Calculations on Si on the Hf sublattice at the (-111) twin boundary of monoclinic HfO2 (charge number 0, interfacial solute concentration of one atom per 1.32 nm^2) with HSE06 hybrid DFT (remark: not checked against measurements) yield a solute segregation energy to the energetically preferred site from a substitutional site in bulk HfO2 (negative if bound) of -1.54 eV.